First-principles data

[r2SCAN meta-GGA] MoNi4Cu2 [No. 65]: magnetic moment = 0.04 μB per atom